DFT results

- BrLi₃O antiperovskite: r2SCAN+rVV10 ΔHf -1.86 eV per atom
- Sr3Ga2O6 [R-3]: r²SCAN ΔHf -2.62 eV per atom